Computed values

orthorhombic ZnTl₂Te₂ (Ibam) | r²SCAN+rVV10 | density: 7.36 g/cm³ | cohesive energy: 2.65 eV/atom
monoclinic K₂NaB₃F₁₂ (C2) | r²SCAN+rVV10 | density: 2.24 g/cm³ | energy above competing phases: 44 meV/atom | cohesive energy: 5.02 eV/atom
orthorhombic SrLiP (Pnma) | r²SCAN+rVV10 | density: 3.24 g/cm³ | energy above competing phases: -68 meV/atom | cohesive energy: 3.53 eV/atom
monoclinic LaSbO₃ (P2₁/c) | DFT-r2SCAN | formation energy: -2.61 eV per atom
cubic HCl (P2₁3) | r²SCAN+rVV10 | field gradient Vzz at Cl: 30.23 10²¹ V/m² | asymmetry η of the gradient at Cl: 0.00 | quadrupole resonance frequency of ³⁵Cl: 29.86 MHz | quadrupole coupling of ³⁵Cl: 59.72 MHz
trigonal Sn₂SBr₂ (P3̄m1) | r²SCAN+rVV10 | calculated Kane energy of the transition across the least direct gap: 0.56 eV
Li3Pt2 (R-3m) | phonons alone in r²SCAN, at 300 K | mean free path of electrons at 300 K: 22.9 nm
trigonal Pt₂PdS₆ (P3̄m1) | r²SCAN+rVV10 | volume: 18.5 Å³ per atom
orthorhombic ScHoB₄ (Immm) | DFT-r2SCAN (remark: 4f moments left out) | net magnetic moment: 0.00 μB per atom
Na3Sm2(BO3)3 (Cm) | DFT-r2SCAN | static dielectric constant: 17.0
orthorhombic Ti₂CaN₃ (Immm) | DFT-r2SCAN | formation energy: -1.72 eV per atom
EuCl5 (Cmmm) | DFT (LDA) | depth of absorption at 30.4 nm by TDDFT: 68.9 nm | depth of absorption at 58.4 nm by TDDFT: 11.4 nm | reflectance at 30.4 nm by TDDFT: 0.44 % | reflectance at 58.4 nm by TDDFT: 8.0 % | depth of absorption at 30.4 nm over that at 58.4 nm: 6.0
tetragonal TaTiScO₆ (P4₂nm) | DFT-r2SCAN | density: 6.02 g/cm³ | cohesive energy: 7.15 eV/atom
cubic PdSbTe (P2₁3) | r²SCAN, for the best-conducting or the mean polarisation | energy of the lowest plasmon for the best-conducting or the mean polarisation: 17.44 eV
rhombohedral SnNiS₂Br₂ (R3̄m) | r²SCAN+rVV10 | mean electron effective mass: 0.57 electron masses
monoclinic TaBiO₄ (P2/c) | r²SCAN+rVV10 | formation energy: -2.45 eV per atom
tetragonal Li₄S (I4₁/amd) | r²SCAN+rVV10 | energy above competing phases: 111 meV/atom
palmierite-type Nb₂Ba₃O₈ | DFT-r2SCAN | formation energy: -3.16 eV per atom
rhombohedral WPb₂CaO₆ (R3) | r²SCAN+rVV10 | formation energy: -2.22 eV per atom
hexagonal TcScC₂ (P6₃/mmc) | DFT-r2SCAN | volume: 10.7 Å³ per atom
β-As₂Te₃ | r²SCAN, averaged at 300 K | mean hole mass: 0.15 mₑ [lab value: As2Te3 (monoclinic, P21/c): hole mass 0.5 m_e (density-of-states)]
trigonal Pb₃TeSe₂ (P3̄m1) | r²SCAN+rVV10 (remark: without LO-TO splitting) | highest zone-center phonon frequency: 146 cm⁻¹
monoclinic Cu₃TeI (P2₁) | r²SCAN+rVV10 | density: 6.27 g/cm³ | cohesive energy: 3.28 eV/atom | states at Fermi level: 0.019 per eV per atom
cubic Pd₂TiLi (Fm3̄m) | DFT-r2SCAN | volume: 14.4 Å³ per atom